Computed values

(001) tetragonal Ba2MnO4 surface (I4/mmm, tetragonal), 13.1-Å-thick slab; r2SCAN+rVV10 (remark: not the ground state); density of states N(E) averaged over approximately E_F ± 0.2 eV: 0.132 states/eV per atom; DOS spin polarization near E_F: 86.48 %; max. atomic spin moment m_s: 2.598 μB
cubic Zr7Te (Fm-3m, cubic), neutral Te-on-Zr antisite (next to 12 Zr), 32-site supercell; PBEsol; density of states N(E) averaged over approximately E_F ± 0.4 eV: 1.108 states/eV per atom
pyrite-type palladium diselenide, Lu atom occupying a Pd lattice site, 1 out of 8; HSE06; density of states N(E) averaged over approximately E_F ± 0.4 eV: 0.423 states/eV per atom
tungstenite (tungsten(IV) sulfide) (P63/mmc, hexagonal), Rh atom occupying a W lattice site, 1 out of 8; rVV10 (remark: doubtful: the moment doesn't fit the electron count, so bands are partly filled on this k-mesh); net μ_spin per cell: 0.876 μB; max. atomic spin moment m_s: 0.278 μB
triclinic KAgReBrCl5 (P1, triclinic); r2SCANh (remark: doubtful); calculated E_gap: 2.4 eV
(100) tetragonal NiIn3 surface (P42/mnm, tetragonal), 13.5-Å-thick slab; HSEsol; calculated E_gap: 0.0 eV
Ta3Mo, (100) thin film, ~9 Å thick ({110} of the parent cubic lattice), outermost Mo replaced by V; PBEsol; mean distance to the closest neighbouring atom: 2.674 Å; thickness t measured between outermost atomic centres: 6.641 Å; nearest-neighbour distance from a substitution site to the rest of the slab: 2.624 Å
TaRh2Al (I4/mmm), neutral Al-on-Rh antisite, 32-atom cell; TASK; density of states N(E) averaged over approximately E_F ± 0.4 eV: 0.471 states/eV per atom
orthorhombic barium metatitanate (C2221, orthorhombic), As atom occupying an O lattice site (site 5 of 5), 1 out of 18; r2SCAN; calculated largest eigenvalue gap in the neighborhood of the Fermi level: 0.363 eV; calculated highest occupied to lowest unoccupied eigenvalue gap: 0.000 eV; vs experiment: undoped BaTiO3 (tetragonal perovskite): band gap 3.2 eV (approximate value)
SrIr2Si2 (I4/mmm), neutral Si-on-Ir antisite, 45-atom cell, from the pure elements; r2SCAN-L (remark: doubtful: it includes the strain energy of another functional's geometry); formation energy E_f: 2.9 eV
tetragonal WPtCu (P4/nmm, tetragonal); PBEsol; lowest zone-center optical phonon frequency (negative if imaginary): 56.03 cm-1
(100) monoclinic Cr2MnZnF8 surface (C2/m, monoclinic), 3.4-Å-thick slab; r2SCAN (remark: not the ground state; doubtful); net spin moment: 0.9 μ_B/atom
monoclinic Y8FeGa2 (C2/m, monoclinic); r2SCAN+rVV10; ΔH_f: -0.2 eV/atom
monoclinic ordered Mo1.5W0.5Sb3 (Cm, monoclinic); PBEsol; volume per atom: 21 Å³ per atom
In3GaP3As (Amm2), neutral P vacancy (next to 1 Ga and 3 In), 32-atom cell; r2SCAN+D3(BJ) (remark: doubtful); calculated largest eigenvalue gap in the neighborhood of the Fermi level: 0.499 eV
(101) tetragonal NiAuIn4 surface (P4/mmm, tetragonal), 3.7-Å-thick slab; HSE12; density of states N(E) averaged over approximately E_F ± 0.2 eV: 0.470 states/eV per atom